Compound	Symmetry	System	Theory	Remark	Result
(010) monoclinic Cs2NaVO4 surface	P21/m, #11	12.3 Å slab	r2SCAN	-	EA 1.20 eV
monoclinic Ga2Al2N3As	Cm, #8	neutral point defect V_Ga (site 4 of 4), 32-atom cell, μ_i = μ_i(pure element)	r2SCAN+SOC	doubtful: it includes the strain energy of another functional's geometry	ΔE_f -0.08 eV
orthorhombic SnSi4C3Ge2	Imm2, #44	-	optB88-vdW	-	DOS near E_F (about ±0.2 eV) 0.158 states/eV per atom
monoclinic In2MnZr2Se6	C2/m, #12	-	HSE06	-	calculated E_g 0.55 eV
Ca2Cu2Sn	C2/c	-	HSE06	-	DOS near E_F (about ±0.2 eV) 0.204 states/eV per atom
orthorhombic Sr5BiAs2	Fmmm, #69	point defect Sb_As, substituted fraction x = 1/8	MACE-MPA-0 (machine-learned potential)	-	energy of substitution 0.45 eV
orthorhombic Co2PtCu5	Cmmm, #65	neutral point defect V_Cu (next to 4 Co, 6 Cu and 2 Pt), 32 atoms/cell	HSE06	doubtful: the cells may be in different spin or electronic states, so their differences needn't come from the stated change	DOS near E_F (about ±0.4 eV) 0.245 states/eV per atom; spin polarization near the Fermi level -10.90 %; cell spin magnetic moment 16.66 μ_B; largest atomic spin magnetic moment 2.424 μ_B
hexagonal LuIrAl	P-62m, #189	-	HSE06	-	calculated E_g 0.00 eV
(100) tetragonal Cs2PbCl2Br2 surface	I4/mmm, #139	14.0 Å slab	r2SCAN	-	EA 2.29 eV
Cd5STe3Se	Cm	-	r2SCAN	-	DOS near E_F (about ±0.4 eV) 0.214 states/eV per atom
orthorhombic YAl	Cmcm, #63	-	r2SCAN	-	DOS near E_F (about ±0.2 eV) 1.060 states/eV per atom; mean magnitude of the group velocity on the Fermi surface 2.913 10⁵ m/s
(110) tetragonal Zr2AgIn surface	P4/mmm, #123	6.6 Å slab	r2SCAN+rVV10	-	surface formation energy 1.66 J/m2